{"formula": "GaN", "sg": "P63mc", "case": "recoiling N atom, wurtzite structure, bonded to 4 Ga, 192-atom cell at 0 K, kicked about 3° off [11-20], 38° from pointing at a bonded neighbour, on a line that passes 0.2 Å from the N atom 3.2 Å ahead", "xc": "r²SCAN molecular dynamics", "remark": "not checked against measurements; may be off, as a trajectory didn't conserve energy well", "E_d (any lasting lattice damage) [eV]": 15.0, "displacement threshold energy E_d for creating a Frenkel pair of any atom [eV]": 15.0}
{"formula": "antimony telluride", "case": "Te recoil, tetradymite structure, 3-fold coordinated by Sb, 140-atom supercell at 0 K, r2SCAN+rVV10 lattice constants, recoil ~3° from [000-1] and 121° from a bond direction, impact parameter 2.2 Å with the Sb atom 4.8 Å ahead", "xc": "r²SCAN molecular dynamics", "remark": "not checked against measurements; an atom ends near the limit at which its site counts as vacant", "displacement threshold energy E_d for creating a Frenkel pair of any atom [eV]": 11.4}
{"formula": "silicon nitride", "case": "Si recoil, β-Si3N4 lattice, 4 N nearest neighbours, 182-atom supercell, 0 K, displacement direction [-0.54 0.06 0.49 -1], 34° from the closest bond direction, line passing 0.3 Å from the Si atom 3.0 Å ahead", "xc": "r²SCAN molecular dynamics", "remark": "not checked against measurements; there may be one vacancy fewer", "displacement threshold energy E_d for creating a Frenkel pair of any atom [eV]": 93.0}
{"formula": "cubic boron nitride", "sg": "F-43m", "case": "B recoil, primary knock-on atom with 4 bonds to nitrogen, 0 K simulation cell of 184 atoms, launched roughly 3° off [111] and 3° from head-on toward a bonded neighbor, launch line passing 0.1 Å from the nitrogen atom 1.6 Å ahead", "xc": "r²SCAN molecular dynamics", "remark": "not checked against measurements", "E_d (any lasting lattice damage) [eV]": 37.4, "displacement threshold energy E_d for creating a Frenkel pair of any atom [eV]": 37.4}
{"formula": "ordered In0.5Ga0.5As", "case": "As recoil, zinc blende, CuAu-type order, NN shell 2 Ga + 2 In, N = 144 atoms, 0 K, recoil direction d = [-1, 0.25, 0.08] at 41° to the nearest bond, impact parameter 1.6 Å w.r.t. the Ga atom 1.9 Å ahead", "xc": "r²SCAN molecular dynamics", "remark": "not checked against measurements", "E_d (any lasting lattice damage) [eV]": 16.4, "displacement threshold energy E_d for creating a Frenkel pair of any atom [eV]": 16.4}
{"formula": "cubic gallium phosphide", "sg": "F-43m", "case": "P recoil, [-0.08 -1 -0.75] knock-on in a 144-atom cell at 0 K, 4-fold coordinated by Ga, launched 33° from the vector to a bonded neighbour, initial line of flight passing 0.6 Å from the P atom 3.8 Å ahead", "xc": "r²SCAN molecular dynamics", "remark": "not checked against measurements", "E_d (any lasting lattice damage) [eV]": 19.7, "displacement threshold energy E_d for creating a Frenkel pair of any atom [eV]": 19.7}